First-principles data

(benzene)(1,3-cyclohexadiene)ruthenium adsorbed on bare Ru(0001) (coverage 0.99 per nm², reacted: split into RuC12H13 (on Ru) and H (on Ru), 2 Ru-C and 1 C-H bonds opened) was studied in r2SCAN+rVV10 (remark: this method missed its lab check; other products may be lower), where its reactive adsorption energy relative to the gas-phase molecule (negative = exothermic) equals -3.12 eV.
Within r2SCAN+rVV10, GaMe3/Ti(0001) (bare surface) (coverage 0.84 per nm², reacted: split into GaC2H5 (on Ti), CH3 (on Ti) and H (on Ti), 1 Ga-C and 1 C-H bonds opened) (remark: this method missed its lab check; the slab's magnetism is unchecked; the slab's magnetism is probably much exaggerated; other products may be lower) is found to have a reactive adsorption energy relative to the gas-phase molecule (negative = exothermic) of -4.09 eV.
Within rev-vdW-DF2//r2SCAN+rVV10, GeH$_{4}$ adsorbate on a bare β-Ga$_{2}$O$_{3}$(010) slab (coverage 0.73 per nm², reacted: split into GeH3 (on O) and H (on Ga), 1 Ge-H bond opened) (remark: not checked against measurements; the surface is metastable, as it has a lower form; other products may be lower) is found to have a reactive adsorption energy relative to the gas-phase molecule (negative = exothermic) of -1.53 eV.
hexafluoroacetylacetone (enol) adsorbed on β-Si3N4(0001) with 6.0 NH2 and 6.0 NH per nm² (coverage 0.67 per nm², reacted: split into C5HO2F6 (unbound) and H (on N), 1 O-H bond opened) was studied in rev-vdW-DF2//r2SCAN+rVV10 (remark: not checked against measurements; other products may be lower), where its reactive adsorption energy relative to the gas-phase molecule (negative = exothermic) equals -1.16 eV.
Within vdW-DF2, PhSH adsorbed on bare Co(0001) (coverage 1.19 per nm², reacted: split into C6H5S (on Co) and H (on Co), 1 S-H bond opened) (remark: the same calculation in r2SCAN+rVV10 missed its lab check; other products may be lower) is found to have a reactive adsorption energy relative to the gas-phase molecule (negative = exothermic) of -1.54 eV.
Within rev-vdW-DF2, HCOOH adsorbed on bare TiN(100) (coverage 0.86 per nm², reacted: split into CHO2 (on Ti) and H (on N), 1 O-H bond opened) (remark: the same calculation in r2SCAN+rVV10 missed its lab check; other products may be lower) is found to have a reactive adsorption energy relative to the gas-phase molecule (negative = exothermic) of -1.59 eV.
Within ωB97M-V//r2SCAN+rVV10, HCl adsorbed on bare amorphous HfO2 (coverage 0.84 per nm², reacted: split into Cl (on Hf) and H (on O), 1 Cl-H bond opened) (remark: not checked against measurements; one small patch, and a learned potential made the glass; other products may be lower) is found to have a reactive adsorption energy relative to the gas-phase molecule (negative = exothermic) of -2.80 eV.
Within HSE06-D3//r2SCAN+rVV10, acetylacetone (enol) adsorbed on Si(100)-(2×1), with one NH2 and one H on each dimer, and every NH2 on the same side of the row (coverage 0.85 per nm², reacted: 1 of its O on 1 Si, 1 of its C on 1 Si, inserted into a surface bond, and in the surface 1 Si-Si bond opened) (remark: not checked against measurements; other products may be lower) is found to have a reactive adsorption energy relative to the gas-phase molecule (negative = exothermic) of -1.16 eV.
Within RPBE-D3//r2SCAN+rVV10, F2 adsorbed on hydroxylated α-Al2O3(0001), with 15.3 bridging OH per nm² (coverage 0.73 per nm², reacted: split into F (on O) and HF (with H from the surface, unbound), 1 F-F bond opened) (remark: not checked against measurements) is found to have a reactive adsorption energy relative to the gas-phase molecule (negative = exothermic) of -2.09 eV.
HBr adsorbate on a clean RuAl(110) substrate (coverage 1.00 per nm², reacted: split into Br (on Al and Ru) and H (on Ru), 1 Br-H bond opened) was studied in rev-vdW-DF2 (remark: the same calculation in r2SCAN+rVV10 missed its lab check; other products may be lower), where its reactive adsorption energy relative to the gas-phase molecule (negative = exothermic) equals -2.44 eV.
AlMe2Cl adsorbed on amorphous SiO2 with 4.1 F per nm² (coverage 0.69 per nm², reacted: split into AlCH3Cl (on O) and CH3 (on Si), 1 Al-C bond opened) was studied in r2SCAN+rVV10 (remark: not checked against measurements; one small patch, and a learned potential made the glass; counts from the monomer, though the vapour can be largely dimers; the surface is metastable, as it has a lower form; other products may be lower), where its reactive adsorption energy relative to the gas-phase molecule (negative = exothermic) equals -2.08 eV.
Within vdW-DF2, adsorbed SF$_{4}$ on bare W(110) (coverage 0.88 per nm², reacted: split into S (on W) and 4 × F (on W), 4 S-F bonds opened) (remark: the same calculation in r2SCAN+rVV10 missed its lab check; other products may be lower) is found to have a reactive adsorption energy relative to the gas-phase molecule (negative = exothermic) of -11.16 eV.
Within rev-vdW-DF2, HF/c-TaN(100), clean surface, distorted (coverage 0.65 per nm², reacted: split into F (on Ta) and H (on Ta), 1 F-H bond opened) (remark: the same calculation in r2SCAN+rVV10 missed its lab check; the thin slab distorts; the surface is metastable, as it has a lower form) is found to have a reactive adsorption energy relative to the gas-phase molecule (negative = exothermic) of -2.50 eV.
Within vdW-DF2, BF3 adsorbed on bare CoSi2(111), ending in a Si-Co-Si trilayer (coverage 0.91 per nm², reacted: split into BF2 (on Co) and F (on Si), 1 B-F bond opened) (remark: not checked against measurements; other products may be lower) is found to have a reactive adsorption energy relative to the gas-phase molecule (negative = exothermic) of 0.03 eV.
adsorbed BiCl$_{3}$ on bare Cu(111) (coverage 1.14 per nm², reacted: split into Bi (on Cu) and 3 × Cl (on Cu), 3 Bi-Cl bonds opened) was studied in vdW-DF2 (remark: the same calculation in r2SCAN+rVV10 missed its lab check; other products may be lower), where its reactive adsorption energy relative to the gas-phase molecule (negative = exothermic) equals -1.91 eV.
GeCl$_{4}$ on Ir(111) precovered with 0.25 ML O in fcc sites, (2×2) cell (coverage 0.98 per nm², reacted: split into GeCl (on Ir) and 3 × Cl (on Ir), 3 Ge-Cl bonds opened) was studied in vdW-DF2 (remark: not checked against measurements; other products may be lower), where its reactive adsorption energy relative to the gas-phase molecule (negative = exothermic) equals -1.45 eV.
O$_{3}$ on clean Ge(100)-p(2×2) with buckled dimers (coverage 0.78 per nm², reacted: split into O (on Ge) and O2 (on Ge), 1 O-O bond opened) was studied in HSE06-D3//r2SCAN+rVV10 (remark: the same calculation in r2SCAN+rVV10 missed its lab check; other products may be lower), where its reactive adsorption energy relative to the gas-phase molecule (negative = exothermic) equals -6.22 eV.
Within rev-vdW-DF2//r2SCAN+rVV10, a single F atom on GaN(0001) whose outermost Ga atoms carry NH$_{2}$ (75%) and NH$_{3}$ (25%) (coverage 0.95 per nm², reacted: HF (with H from the surface, unbound)) (remark: not checked against measurements; the slab has an unscreened polarization field; other products may be lower) is found to have a reactive adsorption energy relative to the gas-phase molecule (negative = exothermic) of -2.28 eV.
Within rev-vdW-DF2//r2SCAN+rVV10, HNMe2 adsorbed on hydroxylated anatase TiO2(001), with 4.7 terminal OH per nm² (coverage 0.78 per nm², reacted: C2H8N (with H from the surface, unbound)) (remark: not checked against measurements; the real surface's reconstruction is left out; other products may be lower) is found to have a reactive adsorption energy relative to the gas-phase molecule (negative = exothermic) of -1.37 eV.
Within rev-vdW-DF2//r2SCAN+rVV10, SiCl4 adsorbed on fluorinated bixbyite In2O3(111), with 10.1 F per nm² (coverage 0.56 per nm², reacted: split into SiFCl2 (with F from the surface, on In and O) and 2 × Cl (on In), 2 Si-Cl bonds opened) (remark: not checked against measurements; one of several forms of this termination; other products may be lower) is found to have a reactive adsorption energy relative to the gas-phase molecule (negative = exothermic) of -1.68 eV.
HF on the fluorinated (001) surface of monoclinic ZrO$_{2}$ carrying 7.5 bridging F atoms per nm² (coverage 0.93 per nm², reacted: split into F (on Zr) and H (on O), 1 F-H bond opened) was studied in RPBE-D3//r2SCAN+rVV10 (remark: not checked against measurements), where its reactive adsorption energy relative to the gas-phase molecule (negative = exothermic) equals -1.12 eV.
Within r2SCAN+rVV10, dimethylaluminium chloride adsorbed on adsorbate-free Mo(110) (coverage 0.89 per nm², reacted: split into AlC2H6 (on Mo) and Cl (on Mo), 1 Al-Cl bond opened) (remark: this method missed its lab check; counts from the monomer, though the vapour can be largely dimers; other products may be lower) is found to have a reactive adsorption energy relative to the gas-phase molecule (negative = exothermic) of -2.77 eV.
Within RPBE-D3//r2SCAN+rVV10, acetic acid adsorbed on bare wurtzite ZnO(10-10) (coverage 0.75 per nm², reacted: split into C2H3O2 (on Zn) and H (on O), 1 O-H bond opened) (remark: not checked against measurements) is found to have a reactive adsorption energy relative to the gas-phase molecule (negative = exothermic) of -2.09 eV.
NO at the H-terminated 4H-SiC(0001) surface, one H atom per topmost Si (coverage 1.02 per nm², reacted: NOH (with H from the surface, on Si)) was studied in HSE06-D3//r2SCAN+rVV10 (remark: not checked against measurements; other products may be lower), where its reactive adsorption energy relative to the gas-phase molecule (negative = exothermic) equals -1.29 eV.
Within RPBE-D3//r2SCAN+rVV10, H$_{2}$O on the clean diamond(100)-(2×1) surface with symmetric dimers (coverage 0.99 per nm², reacted: split into OH (on C) and H (on C), 1 O-H bond opened) (remark: the same calculation in r2SCAN+rVV10 missed its lab check; other products may be lower) is found to have a reactive adsorption energy relative to the gas-phase molecule (negative = exothermic) of -3.04 eV.
Within rev-vdW-DF2//r2SCAN+rVV10, SiCl4 adsorbed on hydroxylated tetragonal SrTiO3(001), SrO-ended, with 3.3 OH that bridge two Sr and 3.3 lattice OH per nm² (coverage 0.83 per nm², reacted: split into SiCl3 (on O and Sr) and Cl (on Sr), 1 Si-Cl bond opened) (remark: not checked against measurements; the real surface's reconstruction is left out; the surface is metastable, as it has a lower form; other products may be lower) is found to have a reactive adsorption energy relative to the gas-phase molecule (negative = exothermic) of -2.85 eV.
Within RPBE-D3//r2SCAN+rVV10, SiH$_{2}$Cl$_{2}$ on clean Si$_{0.5}$Ge$_{0.5}$(100)-p(2×2) with buckled dimers (coverage 0.82 per nm², reacted: split into SiH2Cl (on Ge) and Cl (on Si), 1 Si-Cl bond opened) (remark: the same calculation in r2SCAN+rVV10 missed its lab check; one random arrangement of the alloy; other products may be lower) is found to have a reactive adsorption energy relative to the gas-phase molecule (negative = exothermic) of -1.67 eV.
SiHCl$_{3}$ on amorphous InGaZnO$_{4}$ with 6.9 OH/nm² (coverage 0.86 per nm², reacted: split into SiHCl2 (on O) and Cl (on Ga), 1 Si-Cl bond opened) was studied in HSE06-D3//r2SCAN+rVV10 (remark: not checked against measurements; one small patch, and a learned potential made the glass; the surface is metastable, as it has a lower form; other products may be lower), where its reactive adsorption energy relative to the gas-phase molecule (negative = exothermic) equals -2.18 eV.
Within ωB97M-V//r2SCAN+rVV10, Si2Cl6 adsorbed on hydroxylated bixbyite Y2O3(111), with 3.1 bridging OH per nm² (coverage 0.52 per nm², reacted: split into Si2Cl5 (on O and Y) and Cl (on Y), 1 Si-Cl bond opened) (remark: not checked against measurements; other products may be lower) is found to have a reactive adsorption energy relative to the gas-phase molecule (negative = exothermic) of -5.40 eV.
HBr adsorbate on a clean GaAs(110) substrate (coverage 0.74 per nm², reacted: split into Br (on Ga) and H (on As), 1 Br-H bond opened) was studied in ωB97M-V//r2SCAN+rVV10 (remark: the same calculation in r2SCAN+rVV10 missed its lab check; other products may be lower), where its reactive adsorption energy relative to the gas-phase molecule (negative = exothermic) equals -1.23 eV.
InMe3 adsorbed on bare NiSi(010), in the setting Pnma, whose b is the shortest axis (coverage 0.89 per nm², reacted: split into InCH3 (on Ni and Si) and 2 × CH3 (on Si), 2 In-C bonds opened) was studied in rev-vdW-DF2 (remark: not checked against measurements; the thin slab distorts; the surface is metastable, as it has a lower form; other products may be lower), where its reactive adsorption energy relative to the gas-phase molecule (negative = exothermic) equals -3.90 eV.